First-principles data

compound & symmetry & system & theory & remark & result \\
\hline
amorphous In-Ga-O with In:Ga = 1:5 & - & Ga atom (neighbours O at 1.85, 1.85, 1.85 and 1.90 Å; nearest metal In at 2.95 Å; 2.27 Å from the defect) at an O vacancy with one H 3.9 Å away (charge 0; as H on metal; the missing O was bonded to 1 In and 2 Ga; the metals nearest to the vacant site are Ga at 1.8 Å, In at 1.8 Å, Ga at 2.3 Å, In at 3.3 Å and Ga at 3.5 Å) & r²SCAN & not checked against measurements; a learned potential made the glass; this method's Ga and In couplings were 30 to 70% too small in two measured radicals; the isotropic part lacks core polarization; this form is never the stable one in HSE06 & isotropic average Tr(A)/3 of the ⁶⁹Ga hyperfine tensor -27.3 MHz; ⁶⁹Ga principal hyperfine coupling (smallest in magnitude) -23.1 MHz; intermediate-magnitude principal value of the ⁶⁹Ga hyperfine tensor -29.1 MHz; largest-magnitude ⁶⁹Ga A-tensor principal component -29.7 MHz \\
W & Pm-3n & Ta impurity & optB86b-vdW on r2SCAN geometries & the same calculation in r2SCAN missed its lab check on differences between solutes & equilibrium activation enthalpy of vacancy-assisted diffusion, with its most stable site as the zero of energy 6.50 eV \\
the reaction Al(C2H5)3* → Al(C2H5)2* + C2H5* on Al-terminated Ni2Al3(10-11) & - & - & harmonic transition-state theory on RPBE//rev-vdW-DF2 & no saddle, as the path falls straight to the products; a reactant or product has no intact minimum & log10 of the reverse rate coefficient in s⁻¹ per surface site at 300 °C, for unit coverages of the reacting species 5.8 \\
a-In–Ga–Zn–O with cation ratio In:Ga:Zn = 3:1:1 & - & O atom (of a hydroxyl; neighbours Ga at 2.16 Å (which has 5 O), In at 2.20 Å (6 O), In at 2.20 Å (6 O); H at 0.969 Å; 0.97 Å from the defect) at an O vacancy holding two H (charge +2; as one H on metal and a hydroxyl; the missing O was bonded to 4 In; nearest metals In at 2.1 Å, In at 2.5 Å, In at 2.6 Å, In at 3.1 Å and In at 3.7 Å) & HSE06 on r2SCAN geometries & such values missed their lab check; a learned potential made the glass & NQCC C_Q for ¹⁷O -5.73 MHz; asymmetry η$_Q$ of the quadrupole coupling tensor 0.51 \\
a-In–Ga–Zn–O with cation ratio In:Ga:Zn = 4:1:1 & - & O atom (bonded to 1 In, 1 Ga and 1 Zn; 3.44 Å from the defect) at interstitial H (charge -1; as a hydroxyl; nearest metals Zn at 2.4 Å, In at 2.7 Å, In at 3.1 Å, Ga at 3.1 Å and Ga at 3.2 Å) & r²SCAN & not checked against measurements; a learned potential made the glass; it may ionize in a larger cell; metals trap two of the electrons, and in HSE06 such forms are almost never as stable as charge +1; includes a lasting rearrangement of the glass; without the cell's charged background, about 0.2 eV higher per unit of positive charge; with the core hole its sign may differ & initial-state O 1s core-level shift (CLS) from the mean O binding energy in the defect-free film 0.50 eV; initial-state ΔBE(O 1s) vs. the same atom without the defect 0.21 eV \\
the gas-phase protolysis SiBr4 + (CH3)2NNH2 → SiBr3NHN(CH3)2 + HBr & - & - & transition-state theory with Eckart tunneling on ωB97M-V//ωB97X-D3(BJ) & this method missed its lab check on rates; part of the path wasn't followed, so the barrier may be higher & log10 of the ratio of reaction rate to collision rate at 100 °C in the high-pressure limit -12.9; log10 of the ratio of reaction rate to collision rate at 200 °C in the high-pressure limit -11.4; log10 of the ratio of reaction rate to collision rate at 300 °C in the high-pressure limit -10.5; log10 of the ratio of reaction rate to collision rate at 400 °C in the high-pressure limit -9.9 \\
O dangling bond (backed by one Hf) with added H near the interface of amorphous HfO2 on monolayer WS2 & - & 2.0 angstroms inside the HfO$_2$ (amorphous) from interface 1 & HSE06+D3(BJ) & one site in one model; a lower structure may be missing; not checked against measurements & reaction energy for passivation exchanging atoms with gas-phase H$_2$, Fermi level at mid-gap of monolayer WS$_2$, exothermic negative -2.43 eV \\
an O vacancy holding one H in amorphous In-W oxide (In:W = 5:1) & - & mean over sites, Fermi level at the conduction band minimum, against ½O2 and ½H2 & r²SCAN & a learned potential made the glass; not checked against measurements; single trapped electrons weren't searched, and may be lower in hybrids; some of its traps are shallow in r2SCAN, and may ionise in a larger cell & energy required to form the defect in charge state -1 4.43 eV \\
interstitial O near the interface of SiO2 on 4H-SiC(1-100) & - & 0.1 Å into the amorphous SiO2 from interface 2, bonded to 3 Si at charge +2, bonded to 2 Si at charge -2, Fermi level at the VBM of 4H-SiC, against O2 molecules & HSE06 & one site in one model; includes a wider rearrangement of the stack; the defect moves or rebonds away from this site; its depth differs with its charge; not checked against measurements & formation energy of the +2 charge state -3.30 eV \\
the aqueous cleavage of the Si-O bond of Si(OH)F2-OSiH3 (a cluster model of SiO2) by OH⁻ & - & 6 further explicit waters, etchant at 1 mol/L, associative path & PBE0-D3(BJ)/SMD//B3LYP-D4 & this method missed its lab check & free energy of the product complex with respect to the isolated reactants at 25 °C -37.2 kJ mol⁻¹ \\
extra Ir atom in low-density amorphous SiO$_2$ & - & charge q = -1, E$_F$ − E$_{VBM}$ = E$_g$/2, mean of the per-cell minimum-energy sites & r2SCAN+rVV10 on r2SCAN geometries & not checked against measurements; the glass is a bond-switching model & E$_{sol}$ vs. bulk Ir 5.98 eV; E$_{sol}$ (ref. free Ir atom) -1.59 eV \\
reaction of Sc(OH)Br$_2$ with H$_2$O to form Sc(OH)$_2$Br and HBr in the gas phase & - & - & collision-limit rate theory on PW6B95-D3(BJ)//ωB97X-D3(BJ) & the same calculation in ωB97M-V missed its lab check on rates; no saddle was found, and the real rate may be far lower; the pair may be trapped as a complex & log10 rate constant (upper bound, cm3 molecule-1 s-1, 100 °C, high-P limit) -14.6; log10 rate constant (upper bound, cm3 molecule-1 s-1, 200 °C, high-P limit) -13.4; log10 rate constant (upper bound, cm3 molecule-1 s-1, 300 °C, high-P limit) -12.5; log10 rate constant (upper bound, cm3 molecule-1 s-1, 400 °C, high-P limit) -11.9 \\
TiN(111) capped by a complete NH layer at the positions of the next N layer & - & band of the N-H stretch of NH bonded to three Ti (7 modes per cell) at the reacting site before the step N-H* + MoO2Cl2 → N-MoO2Cl* + HCl, A$_{cell}$ = 0.9 nm² & PBEsol & such values missed their lab check in r2SCAN+rVV10; an idealized termination & intensity-weighted harmonic frequency ΣI_iω_i/ΣI_i 3420 1/cm \\
(111) facet of CaF$_2$ & - & reaction Ca* + 2 F* + 2 HCOOH(g) → Ca vacancy + Ca(HCOO)2(g) + 2 HF(g) at a top Ca atom (originally bonded to 7 F), A = 1.52 nm² per surface cell & HSE06-D3(BJ)//r2SCAN+rVV10 & r2SCAN+rVV10 missed its lab check on which materials etch & overall ΔE per removed atom 5.56 eV \\
Cl stripping from SiCl$_2$N(C(CH$_3$)(NCH(CH$_3$)$_2$))(CH(CH$_3$)$_2$)* to SiClN(C(CH$_3$)(NCH(CH$_3$)$_2$))(CH(CH$_3$)$_2$)* + Cl* on NiSi(010) with Ni/Si termination (axes b < a < c) & - & - & rev-vdW-DF2 & - & r(Si···Cl) of the scissile bond in the transition structure 2.44 angstrom; magnitude of the imaginary vibrational wavenumber at the saddle point, slab kept rigid 90 1/cm; total net Bader charge of the adsorbed species in the TS geometry -1.54 e; E$_{ZPE}$(TS) − E$_{ZPE}$(IS) -0.03 eV \\
a-In–Ga–Zn–O with cation ratio In:Ga:Zn = 2:1:3 & - & O atom (bonded to 2 In and 2 Zn; 2.64 Å from the defect) at an O vacancy holding one H (charge +1; as H on metal; the missing O was bonded to 3 In and 1 Zn; nearest metals In at 2.0 Å, In at 2.1 Å, Zn at 2.5 Å, In at 2.6 Å and Zn at 3.2 Å) & r²SCAN & such values missed their lab check; a learned potential made the glass & NQCC C_Q for ¹⁷O -2.90 MHz; asymmetry η$_Q$ of the quadrupole coupling tensor 0.77 \\
ordered Hf$_{0.5}$Zr$_{0.5}$O$_2$ & Pc & Ta on the Hf site (Ta$_\text{Hf}$), spin-polarized, total moment 1 μB at charge state -2 and 0 μB at charge state -3 & DD-r2SCAN & one charge is never the lowest (negative U); a lower electronic state was found; such barriers missed their lab check, and real ones can be far lower & height of the crossing point above the initial-state minimum in the configuration coordinate diagram, electron capture at q = -2 0.08 eV; Marcus barrier for electron capture in charge state -2 0.03 eV \\
HfSiO$_4$ & I4$_1$/amd & La on the Hf site paired with N on the O site (La$_\text{Hf}$–N$_\text{O}$), charge 0, Cs symmetry, local vibrational mode: the only one, mainly a stretch of Si-N, in a phonon gap & r²SCAN & - & mode kinetic energy fraction on the defect N 0.75; kinetic energy distribution (KED) fraction for one silicon atom 1.76 Å from the defect's nitrogen 0.21; angle between the c axis and the displacement of the defect N atom 60 deg \\
amorphous In-Ga oxide (In:Ga = 1:2) & - & O atom (neighbours Ga at 1.90 Å (which has 4 O), Ga at 2.02 Å (6 O), In at 2.08 Å (5 O), In at 2.49 Å (6 O)), defect-free, quenched sample 6, 1 eV broadening, energy scale calibrated to ZnO's measured peak & LAK with a full core hole on r2SCAN geometries & not checked against measurements; a learned potential made the glass & cross section at the 1st of 3 maxima in the O K-edge NEXAFS spectrum 1.17 Mb; X-ray absorption cross-section σ at the 2nd of 3 O K-edge peaks 0.78 Mb; oxygen K-edge X-ray absorption cross section at peak 3 of 3 0.84 Mb \\
γ-InSe in space group R3m with Cl on 6.25% of its Se sites, N(Cl) = 1.1×10²¹ cm⁻³ & - & bulk layered crystal, periodic array of neutral dopants, site beside 3 In (in its layer's upper half, along z), at the undoped r2SCAN+rVV10 lattice & r2SCAN on r2SCAN+rVV10 geometries & the same calculation in HSE06 missed its lab check & spin-orbit correction to the optical effective mass m*$_{opt}$ in a rigid-band model of the pristine host at equal electron density 1 % \\
cleavage of the In–As bond by HF in water for the In(OH)$_2$(H$_2$O)-AsH$_2$ cluster model of InAs & - & no explicit water beyond the model, etchant concentration 1 mol·L⁻¹, initial binding of the new group at the metal & ωB97M-V/C-PCM//B3LYP-D4 & this method missed its lab check; the change with temperature is unreliable; the metal has fewer neighbors than in many solids, so may react far more easily than its film; the metal may hold too few waters; ωB97M-V's barriers on metals are below measured ones & base-10 logarithm of the per-bond Eyring rate in s⁻¹ at 80 °C and an etchant concentration of 1 mol L⁻¹ -9.2 \\
surface reaction BHN(C(CH$_3$)(NCH$_3$))(CH$_3$)(ads) → Me-amd(ads) + BH(ads) on Co(0001) & - & Me-amd: N,N'-dimethylacetamidinate & harmonic transition-state theory on RPBE//rev-vdW-DF2 & - & decadic logarithm of the forward rate coefficient in s⁻¹ at 200 °C 7.3; decadic logarithm of the forward rate coefficient in s⁻¹ at 300 °C 8.5; decadic logarithm of the forward rate coefficient in s⁻¹ at 400 °C 9.3; log10 of the reverse rate coefficient in s⁻¹ per surface site at 300 °C, for unit coverages of the reacting species 8.3 \\
5-layer MoSe$_2$ polytype stacked AbA CaC BcB CaC AbA (anion sites in capitals, lettered from the bottom) & - & stacking listed bottom to top, anions in uppercase & r2SCAN+rVV10 & not checked against measurements & binding energy per pair of adjacent layers 21.73 meV/Å^2 \\
one H atom + pristine 1L-MoS$_2$ (1H phase, no substrate) & - & - & r2SCAN+rVV10 & r2SCAN+rVV10 missed the one such barrier measured; the atom probably desorbs more easily than it passes & barrier height for translocation through the sheet starting from where it lands 0.98 eV \\